## vacancy on an O site near the interface of SiO2 with polar-face 4H-SiC (structure model 4), 5.1 Å into the amorphous SiO2 from interface 1, the Si face, (0001), of 4H-SiC against SiO2, total charge 0, reaction: Si-Si + a free H atom → Si• + H-Si, or a bridge of H
LC-ωPBE results
remark: one path at one site in one model; not checked against measurements
initial-state energy vs. neutral site plus a gas-phase H atom: 0.08 eV
TS energy relative to the neutral site and a gas-phase H atom: 0.15 eV
EFS relative to neutral site + free H atom: -2.33 eV

## oxygen vacancy near the SiO2/Si(110) interface, 5.0 Å into the amorphous SiO2 from interface 1, total charge 0, reaction: Si-Si + a free H atom → Si• + H-Si, or a bridge of H
DFT-r2SCAN results
remark: one path at one site in one model; not checked against measurements
initial-state energy vs. neutral site plus a gas-phase H atom: -0.03 eV
TS energy relative to the neutral site and a gas-phase H atom: 0.92 eV
EFS relative to neutral site + free H atom: -1.52 eV